Calculated properties

1. amorphous In-Ga-Zn oxide (In:Ga:Zn = 1:1:2), Zn atom (bonded to 4 O and 1 H; to 4 O without the defect; 1.75 Å from the defect) at an O vacancy holding one H (charge -1; as H on metal; the missing O was bonded to 1 Ga and 2 Zn; nearest metals Zn at 1.6 Å, Ga at 1.7 Å, Zn at 2.1 Å, Zn at 3.2 Å and Ga at 3.3 Å): LAK on r2SCAN geometries (remark: such values missed their lab check; a learned potential made the glass; it may ionize in a larger cell; metals trap two of the electrons, and in HSE06 such forms are almost never as stable as charge +1) C_Q(⁶⁷Zn) -8.3 MHz